Calculated properties

r2SCAN meta-GGA gives monoclinic Mo2Sr2CP2 in C2/m (-1% equibiaxial strain in (100)) a calculated band-gap energy of 0.00 eV.
HSE06 hybrid DFT predicts that In2Si2O7 in C2/m has a calculated lowest direct band-gap energy E_dir of 4.812 eV.
DFT (PBEsol) gives KCdPS4 in I-4 a ΔH_f of -0.61 eV atom⁻¹.
DFT (PBEsol) predicts that orthorhombic PtNi5Co4 in Amm2 (+3.6% shear deformation between [100] and [001]) has an average nearest-neighbor distance ⟨d_NN⟩ of 2.424 Å, a shortest center-to-vertex distance in the Pt coordination polyhedron of 2.479 Å and a longest Pt–neighbour distance in the first coordination sphere of 2.633 Å.
r2SCAN meta-GGA gives rhombohedral Al4CuCo2Ru in R-3m a ΔH_f of -0.50 eV atom⁻¹.
PBEsol+DMFT gives hexagonal CoPd3 in P63/mmc (biaxially strained by +1.5% in the (0001) plane, cell otherwise fixed) a largest screened d-shell local moment in the paramagnetic phase of 1.901 μ_B and a largest instantaneous d-shell magnetic moment of 2.029 μ_B.
MN15-L gives triclinic C3H5NS2 in P-1 a calculated band-gap energy of 3.46 eV.
DFT (PBEsol) gives Hf4Ni3 in P6/mmm a min. optical phonon freq. at Γ (imag. as negative) of 80.24 cm^-1.